Formula; System; Functional; Remark; Zinc-67 quadrupolar coupling C_Q [MHz]
InGaZnO₄ quenched into the amorphous state at 3 K ps⁻¹; "Zn atom (bonded to 4 O; 3.98 Å from the defect) at interstitial H (charge +1; as a hydroxyl; nearest metals In at 2.3 Å, Zn at 2.4 Å, Zn at 2.4 Å, Ga at 2.7 Å and In at 2.8 Å)"; HSE06 on r2SCAN geometries; "such values missed their lab check; a learned potential made the glass; includes a lasting rearrangement of the glass"; 13.3